compound  symmetry  theory  result
vanadium molybdenum carbide (VMoC)  No. 156  DFT (r2SCAN)  nearest-neighbour V–C distance 2.02 Å; nearest-neighbour Mo–C distance 2.11 Å
La-Sn compound La3Sn  No. 221  DFT (r2SCAN)  La–La nearest-neighbor distance 3.57 Å; nearest-neighbour La–Sn distance 3.57 Å
titanium vanadium oxide (TiV7O12)  No. 1  DFT (r2SCAN)  nearest-neighbour Ti–O distance 1.90 Å; nearest-neighbour V–O distance 1.94 Å
rhodium selenide (Rh3Se8)  No. 148  DFT (r2SCAN)  Se–Se nearest-neighbor distance 2.41 Å; nearest-neighbour Rh–Se distance 2.50 Å
Pu3Br7F  No. 8  r2SCAN+rVV10  nearest-neighbour Pu–F distance 2.43 Å; nearest-neighbour Pu–Br distance 2.88 Å
Sr2YSbO6  No. 225  DFT (r2SCAN)  nearest-neighbour Sb–O distance 1.97 Å; nearest-neighbour Y–O distance 2.19 Å; nearest-neighbour Sr–O distance 2.94 Å
cadmium zinc selenide (CdZnSe2)  No. 8  r2SCAN+rVV10  nearest-neighbour Zn–Se distance 2.44 Å; nearest-neighbour Cd–Se distance 2.62 Å
Sc6Se5S  No. 12  DFT (r2SCAN)  nearest-neighbour Sc–S distance 2.46 Å; nearest-neighbour Sc–Se distance 2.71 Å
CrSeI  No. 63  r2SCAN+rVV10  nearest-neighbour Cr–Se distance 2.53 Å; nearest-neighbour Cr–I distance 2.72 Å
Ba-Rh-Cu compound Ba6Rh2Cu  No. 12  r2SCAN+rVV10  nearest-neighbour Ba–Rh distance 2.84 Å; nearest-neighbour Ba–Cu distance 3.18 Å
T-lanthanum copper oxide  No. 139  DFT (r2SCAN)  nearest-neighbour Cu–O distance 1.89 Å; nearest-neighbour La–O distance 2.33 Å
CaPd2Si2  I4/mmm  DFT (r2SCAN)  Si–Si nearest-neighbor distance 2.39 Å; nearest-neighbour Pd–Si distance 2.45 Å; nearest-neighbour Ca–Si distance 3.19 Å